When the I1 stacking fault on (0001) in CdS (P63mc) (under 2% tensile biaxial strain in the plane, repeated every 50 Å) is calculated with r2SCAN meta-GGA (remark: not checked against measurements), the computed BGN is 0.016 eV, the valence band maximum relative to that of the perfect crystal is 0.005 eV and the E_CBM − E_CBM(perfect crystal) is -0.011 eV.
When the isolated neutral Xe–Hg diatomic system (collision treated classically, repulsive wall only, lowest state found, as a function of relative translational energy) is calculated with scalar-relativistic PBE0 (remark: not checked against measurements), the σ_m at 100 eV is 6.11 Å², the σ_m at 300 eV is 3.99 Å², the σ_m at 1000 eV is 2.33 Å² and the σ_m at 3000 eV is 1.30 Å².
When a single Au adatom on Al(111) is calculated with transition-state theory on r2SCAN+rVV10 (remark: this method missed its lab check on barriers; the prefactor is assumed, and may be tenfold off), the adatom-surface atom exchange rate per path at 25 °C is 43 s⁻¹, the adatom-surface atom exchange rate per path at 100 °C is 5600 s⁻¹, the adatom-surface atom exchange rate per path at 250 °C is 1.4e+06 s⁻¹ and the adatom-surface atom exchange rate per path at 400 °C is 3.1e+07 s⁻¹.
When the aqueous cleavage of the Hf-N bond of Hf(NH2)3-NHHf(NH2)3 (a cluster model of a nitrogen-rich nitride of Hf) by H2O2 (keeping its O-O bond) (plus 3 explicit H2O, etchant conc. 1 M, route beginning with attachment of the incoming group to the metal) is calculated with r2SCAN-D4/SMD//B3LYP-D4 (remark: this method missed its lab check; includes the metal's uptake of water; the metal may hold too few waters; forms with a further bridge, which can be much lower, were left out), the relative Gibbs energy of the pre-reactive complex (25 °C, separated reactants as zero) is -342.9 kJ/mol, the Gibbs energy of activation Δ‡G for TS1 measured from the isolated reactants (formation of the Hf-O bond, 25 °C) is -333.1 kJ/mol, the free energy of intermediate 1 (bond not yet cleaved, new ligand other than water bound to the metal) at 25 °C with respect to the separated reactants is -415.1 kJ/mol, the ΔG‡(TS2) with respect to the separated reactants for Hf–O bond formation at 25 °C is -386.7 kJ/mol, the Gibbs free energy of the second intermediate (bond intact, new non-water ligand on the metal) relative to the separated reactants at 25 °C is -491.5 kJ/mol and the G_rel of the product complex (25 °C, reference: infinitely separated reactants) is -458.8 kJ/mol.
When the reaction Ru(tmm)(CO)3* → Ru(tmm)(CO)2* + CO* on Ru(0001) precovered with 7.5 NH per nm² (1.59 nm² cell, tmm: trimethylenemethane) is calculated with rev-vdW-DF2 (remark: this method missed its lab check on clean surfaces' barriers; the barrier may be too high, as the path starts above the reactants' lowest state; an earlier saddle may be higher; the clean surface's value is doubtful), the ΔΔE_TS (covered − clean, each vs. gas phase) is 1.10 eV.
When the aqueous conversion of [WO3(C2H4NO2)(OH)]²⁻ (distorted octahedral, singlet, ligand bound by 1 amine N and 1 carboxyl O) to [WO3(C2H4NO2)(OH)]²⁻ (trigonal bipyramidal, singlet, ligand bound by 1 amine N) (ligand, in any protonation state: glycinate) is calculated with ωB97M-V/SMD//B3LYP-D4 with no outer waters (remark: not checked against measurements), the standard Gibbs free energy change at 25 °C is 8.0 kJ/mol.
When the gas-phase reaction Sb(iPr)3 → Sb(iPr)2 + iPr is calculated with PBE0-D3(BJ), the Sb-C bond length to the leaving ligand in the reactant is 2.191 Å, the sum of Wiberg-Mayer bond orders to the leaving ligand is 0.90, the relaxed force constant of the breaking bond is 183 N/m, the q_Bader(LG), reactant (LG = leaving group) is -0.33 e and the vertical bond dissociation energy, electronic energy only is 259 kJ/mol.
We ran ωB97M-V/SMD//B3LYP-D4 on the first transition state for Al–O bond cleavage in Al(OH)F(H2O)-OAl(OH)2(H2O) (Al2O3 cluster model) by HCl in water (3 further explicit waters, etchant at 1 mol/L, its parts already together, a path on which the metal first binds the new group; at this point: Al-Cl forms) and found that its Wiberg bond index (WBI) for the Al-O bond to the departing group is 0.41, its intrinsic atomic orbital partial charge on the central aluminum atom is 1.55 e, its leaving-oxygen IAO charge is -0.92 e and its WBI of the forming Al–Cl bond is 0.14.
We ran PBEsol (partly with r2SCAN force constants) + T-matrix and Boltzmann transport on the O vacancy in monoclinic HfO2 (P21/c) (O_3c site, uncharged defect, N_def = 1×10²⁰ cm⁻³, directional average) (remark: the same calculation in r2SCAN missed its lab check; the host's anharmonic force constants fit less well than usual; a lower structure may have been missed; this charge state may not be the stable one) and found that its lattice thermal conductivity suppression (1 − κ_L/κ_L,0) at room temperature is 12 % and its additional thermal resistivity at room temperature is 11 m K/kW.
When W (Im-3m) (isotropic in-plane tensile strain, (111) orientation, out-of-plane lattice spacing optimized) is calculated with RPBE (remark: not checked against measurements; in r2SCAN an instability sets in before the peak), the ideal biaxial tensile strength σ_id (first peak in true stress) is 47.2 GPa and the biaxial engineering strain at peak stress is 20 %.
When the gas-phase reaction WMeCl5 → WCl5 + Me is calculated with a collision-limit estimate on ωB97M-V//PBE0-D3(BJ) (remark: not checked against measurements; spin-orbit coupling is treated only roughly), the log10 k_∞ (s⁻¹), upper bound, 200 °C is 8.6, the log10 k_∞ (s⁻¹), upper bound, 300 °C is 10.2 and the log10 k_∞ (s⁻¹), upper bound, 400 °C is 11.3.
We ran scalar-relativistic PBE0 on an isolated pair of neutral Xe and Au atoms (lowest electronic state found, relative to the separate atoms) (remark: not checked against measurements) and found that its E_int at R = 0.4 Å is 9007.8 eV, its E_int at R = 0.45 Å is 6303.3 eV, its E_int at R = 0.5 Å is 4569.1 eV, its E_int at R = 0.6 Å is 2561.7 eV, its E_int at R = 0.7 Å is 1486.1 eV and its E_int at R = 0.8 Å is 898.3 eV.
When Co20Al80 with an amorphous structure (generated by the melt-quench method, ionic motion neglected) is calculated with r2SCAN + Kubo-Greenwood on PBEsol geometries (remark: this method missed its lab check on glasses; a learned potential made the glass), the electrical resistivity in the T → 0 limit is 137 μΩ-cm.
When CH3N(CH3)CH2CH2NCH3(a) → CH3N(CH3)CH2CH2NCH2(a) + H(a) on NiSi(111)-Ni/Si is calculated with RPBE//rev-vdW-DF2, the activation barrier relative to the adsorbed reactant is 0.94 eV.
When wurtzite Al0.75Sc0.25N with hafnium substituted on 6.25% of cation sites and a compensating cation-vacancy concentration of 2.08% of cation sites ((0001) film, +1% biaxial strain, one Al32Sc12Hf3N48 SQS) is calculated with DFT (PBEsol) (remark: the same calculation in r2SCAN+rVV10 missed its lab check), the thickness-mode electromechanical coupling coefficient kt² is 29.6 %.
We ran RPBE//rev-vdW-DF2 on SiClI3* on Si-terminated Mo5Si3(110) (remark: the same calculation in rev-vdW-DF2 missed its lab check; some starts fell apart, so it may be short-lived) and found that its binding energy to the surface (negative if bound) is -0.64 eV and its ΔE_form (ref. HCl(g), SiH4(g), HI(g), H2(g)) is -3.04 eV.